1. Ba$_{3}$SiO$_{5}$ in I4/mcm, #140, bismuth on the barium site (BiBa) (10-fold site), on 1 of 12 sublattice sites: DFT (PBEsol) substitution energy E$_{sub}$ 5.32 eV
2. cubic Laves phase Ni$_{2}$Gd, lutetium on the gadolinium site (LuGd), on 1 of 8 sublattice sites: hybrid DFT (HSE06) substitution energy E$_{sub}$ -0.31 eV
3. Sn$_{4}$MnTe$_{5}$ in I4, #79: r²SCAN+rVV10 (remark: not the ground state) largest single-site spin moment (m$_{max}$) 4.584 μ_B
4. Mg$_{6}$Hg$_{3}$Se$_{4}$S$_{2}$Te$_{3}$ in Cm, #8: B3PW91 calculated band gap 1.44 eV
5. Co$_{2}$SrP$_{4}$ in I4/mmm, #139: MACE-MPA-0 (machine-learned potential) volume 16.6 Å3/atom
6. AlGa$_{4}$Ir in I4/mcm, #140: r²SCAN+D3(BJ)-ATM DOS within ~0.4 eV of E$_{F}$ 0.350 states/eV per atom
7. Sn$_{3}$TiS$_{5}$Se$_{3}$ in P1, #1, neutral tin monovacancy (VSn) (site 1 of 3), relative to the pure elements, supercell of 24 atoms: MACE-MPA-0 (machine-learned potential) (remark: doubtful: it includes the strain energy of another functional's geometry) E$_{f}$ 2.77 eV
8. Cu$_{4}$Sr$_{2}$GeAs$_{3}$ in C222, #21, hafnium on the strontium site (HfSr), on 1 of 6 sublattice sites: hybrid DFT (HSE06) DOS within ~0.4 eV of E$_{F}$ 0.155 states/eV per atom
9. Sn$_{4}$Al, slab cut parallel to the (001) plane, roughly 13 Å in thickness, outermost Sn sites occupied by Pb: SG4 E$_{vac}$ − E$_{F}$ 3.76 eV
10. InGa2Te4 in I-42m: PET-OMAD-S (machine-learned potential) (remark: doubtful: it relaxed to a cell whose proportions differ from the given one's by over 8%) G$_{Hill}$ 7.73 GPa, polycrystalline Young's modulus (Hill) 20.97 GPa, elastic stiffness c11 31.80 GPa, elastic stiffness c12 25.57 GPa, elastic stiffness c13 19.12 GPa, elastic stiffness c33 30.17 GPa
11. wurtzite MgTe in P6$_{3}$mc, #186, mercury on the magnesium site (HgMg), on 1 of 18 sublattice sites: MACE-MPA-0 (machine-learned potential) substitution energy E$_{sub}$ 1.48 eV
12. ordered Ga$_{0.5}$Al$_{0.5}$P in P2$_{1}$/m, #11: DFT (r2SCAN) lattice parameter a 6.670 Å, cell length b 3.853 Å, c-axis length 6.822 Å
13. Cu$_{4}$Pt$_{2}$La$_{3}$(110) surface in C2/m, #12, d$_{slab}$ = 7.9 Å: WC surface energy per unit area 1.47 J m-2
14. PtPd2Au in C2/m, In substituting for Au, 1 in 9: TM (remark: doubtful: it includes the strain energy of another functional's geometry) substitution energy E$_{sub}$ -1.41 eV
15. Sr$_{2}$GeO$_{4}$ in Fddd, #70: DFT (r2SCAN) lattice parameter a 6.575 Å, cell length b 10.46 Å, c-axis length 13.05 Å
16. Ir4Pt5 in I4/mmm, neutral Pt vacancy (next to 6 Ir and 6 Pt), 27-atom cell: MS0 DOS within ~0.4 eV of E$_{F}$ 1.257 states/eV per atom
17. Ba2CuTeO6 in I4/mmm, Se substituting for Te, 1 in 4: DFT (r2SCAN) cell spin magnetic moment 3.999 μ_B, largest single-site spin moment (m$_{max}$) 0.698 μ_B
18. VZr$_{2}$S$_{4}$Te$_{2}$ in Cm, #8, free-standing 2D crystal, 1L: GAM DOS within ~0.2 eV of E$_{F}$ 0.566 states/eV per atom, spin polarization near E$_{F}$ 80.27 %, largest single-site spin moment (m$_{max}$) 1.695 μ_B
19. MgAuZn2 in I4/mmm, (100) surface, 10.1 Å film: vdW-DF2 E$_{vac}$ − E$_{F}$ 3.81 eV
20. Ga$_{3}$Pu in P6$_{3}$/mmc, #194, lead on the gallium site (PbGa), on 1 of 18 sublattice sites: DFT (LDA) (remark: not the ground state; doubtful: the result may have an error that comes from the set-up or the analysis) largest single-site spin moment (m$_{max}$) 4.797 μ_B
21. AgMgF$_{4}$ in P2$_{1}$/c, #14, neutral silver monovacancy (VAg), relative to the pure elements, supercell of 24 atoms: DFT (PBEsol) E$_{f}$ 2.35 eV
22. Nb4Ag3 in P6/mmm: PBEsol+DMFT largest persistent d-electron local moment in the paramagnet 0.214 μ_B, maximum instantaneous local moment of a d shell 1.815 μ_B, quasiparticle mass enhancement 1.150
23. W5Mo in C2/m, (110) surface, 12.0 Å film: hybrid DFT (HSE06) (remark: doubtful: it includes the strain energy of another functional's geometry) surface energy per unit area 4.20 J m-2
24. CaSb in P63/mmc, (10-10) surface, 4.1 Å film: PET-MAD-S 1.6 (machine-learned potential) (remark: doubtful: the cells may differ in a second way, such as a distortion that only some of them made, so their differences needn't come from the stated change) surface energy per unit area 0.60 J m-2
25. Nb$_{2}$TaZr in P4/mmm, #123, tungsten on the niobium site (WNb), 5% W-doped: DFT (PBEsol) DOS within ~0.4 eV of E$_{F}$ 1.449 states/eV per atom
26. AuAcAsH in P3m1, #156, lead on the gold site (PbAu), on 1 of 8 sublattice sites: DFT (r2SCAN) (remark: doubtful) substitution energy E$_{sub}$ 2.56 eV
27. PdSbF$_{6}$ in Fm-3m, #225, neutral palladium monovacancy (VPd), relative to the pure elements, supercell of 32 atoms: r²SCAN+SOC E$_{f}$ -1.09 eV
28. LiBa4Ta3O12 in Im-3m: HLE16 calculated widest band gap in the vicinity of the Fermi level 3.112 eV, calculated electronic gap between occupied and empty levels 3.112 eV
29. GaZr$_{2}$Y(110) surface in Cmcm, #63, d$_{slab}$ = 8.3 Å: hybrid DFT (HSE06) (remark: doubtful: it includes the strain energy of another functional's geometry) surface energy per unit area 1.56 J m-2
30. Zn$_{6}$Ti$_{2}$Sc(10-10) surface in P6/mmm, #191, d$_{slab}$ = 19.1 Å: DFT (PBEsol) DOS within ~0.2 eV of E$_{F}$ 0.958 states/eV per atom
31. Ca5Cu2In in Fmmm, Zn substituting for In, 1 in 4: hybrid DFT (HSE06) DOS within ~0.4 eV of E$_{F}$ 0.524 states/eV per atom
32. PtCo$_{3}$Hf$_{12}$ in Fm-3, #202: DFT (r2SCAN) mass per unit volume 13.98 g/cm³, average nearest-neighbour interatomic distance 2.725 Å, lattice parameter a 10.61 Å, mean nearest-neighbour (NN) distance of platinum for a coordination number of 12 2.991 Å, mean nearest-neighbour (NN) distance of cobalt for a coordination number of 12 2.957 Å